{"formula": "HoSH", "sg": "P-6m2", "xc": "r2SCAN", "magnetic moment per atom [Bohr magnetons per atom]": 1.32}
{"formula": "intermetallic MnPd", "sg": "P4/mmm, tetragonal", "case": "+1% biaxial strain in the (001) plane", "xc": "LDA", "remark": "not the ground state", "magnetic moment per atom [Bohr magnetons per atom]": 2.10}
{"formula": "copper iron gallium selenide Cu2FeGaSe4", "sg": "I-42m, tetragonal", "xc": "v2-sregTM", "magnetic moment per atom [Bohr magnetons per atom]": 0.45}
{"formula": "lithium chromium telluride LiCrTe2", "sg": "P-3m1, trigonal", "case": "spins up-up-down", "xc": "PBE0", "magnetic moment per atom [Bohr magnetons per atom]": 0.25}
{"formula": "intermetallic Co4Pd", "sg": "R-3m, rhombohedral", "case": "spins ferromagnetic", "xc": "r2SCAN", "magnetic moment per atom [Bohr magnetons per atom]": 1.54}
{"formula": "F6 Fe1 Ge2", "sg": "P-1, triclinic", "xc": "vdW-DF-C09", "magnetic moment per atom [Bohr magnetons per atom]": 0.44}
{"formula": "cesium uranium chloride Cs2UCl6", "sg": "P-3m1, trigonal", "xc": "PBEsol+U", "magnetic moment per atom [Bohr magnetons per atom]": 0.22}
{"formula": "Cu3FeS4", "sg": "I-42m", "xc": "PBEsol", "magnetic moment per atom [Bohr magnetons per atom]": 0.33}
{"formula": "intermetallic FeMn3Ni3", "sg": "R3m, rhombohedral", "case": "on the lattice of FePt3Ni3", "xc": "PBEsol", "magnetic moment per atom [Bohr magnetons per atom]": 1.89}
{"formula": "Cu1 Np1 O1 P1", "sg": "P4/nmm, tetragonal", "xc": "BLYP", "magnetic moment per atom [Bohr magnetons per atom]": 0.76}
{"formula": "manganese gold cobalt germanide MnAuCoGe", "sg": "F-43m, cubic", "case": "on the lattice of MnRhCoGe", "xc": "r2SCAN+SOC", "magnetic moment per atom [Bohr magnetons per atom]": 1.41}
{"formula": "intermetallic MnCo4Al2Cd", "sg": "Pmmm, orthorhombic", "xc": "mBEEF", "magnetic moment per atom [Bohr magnetons per atom]": 0.80}